Calculated properties

NbSc₁₁Bi₈Ca₁₂S₁₆ (space group P-3m1) / DFT-HSE06 / calculated band gap E_g 0.00 eV
RbBaCuSnSe4 (space group I-4) / DFT-HSE06 / calculated band gap E_g 1.63 eV